baddeleyite-type hafnium oxide, Fᵢ–Mg_Hf center by HSE06 (remark: Mg_Hf–F_i(-1) can rearrange into a lower defect; Mg_Hf–F_i can rearrange into a lower defect) → metastable double acceptor level (−1/−2) above E_v 2.32 eV, metastable double acceptor level (−1/−2) below E_c 3.37 eV
ordered Hf₀.₅Zr₀.₅O₂ (No. 7), Sc_Hf–Mg_Hf center, alloy in an ordered configuration by HSE06 → metastable double acceptor level (−1/−2) above E_v 1.95 eV, metastable double acceptor level (−1/−2) below E_c 3.63 eV, metastable triple acceptor level (−2/−3) above E_v 1.38 eV, metastable triple acceptor level (−2/−3) below E_c 4.21 eV
monoclinic zirconia (No. 14), Ti_Zr–Ca_Zr center by HSE06 (remark: the host may rearrange around Ca_Zr–Ti_Zr(0)) → metastable acceptor level (0/−1) above E_v 1.63 eV, metastable acceptor level (0/−1) below E_c 3.58 eV
c-indium oxide, V_O–C_O center by HSE06 → metastable triple donor level (+3/+2) above E_v 1.92 eV, metastable triple donor level (+3/+2) below E_c 0.68 eV, metastable double donor level (+2/+1) above E_v 2.10 eV, metastable double donor level (+2/+1) below E_c 0.50 eV, metastable donor level (+1/0) above E_v 2.12 eV, metastable donor level (+1/0) below E_c 0.49 eV
zinc-blende Si₀.₅Ge₀.₅ (No. 216), Fᵢ–C_Si center, alloy in an ordered configuration by r2SCAN (remark: the host may rearrange around C_Si–F_i(0); C_Si–F_i(-1) can rearrange into a lower defect) → metastable acceptor level (0/−1) above E_v 0.29 eV